DFT results

[r²SCAN] B2Ni2Tc (C2/m): volume = 9.1 Å³ per atom